First-principles data

At the PET-OMat-S (machine-learned potential) level, scandium bismuth iron oxide (ScBiFe2O6) in R3 (ε_biax = +4.5% in the (0001) plane) shows a cell volume per atom of 12.7 Å³ per atom.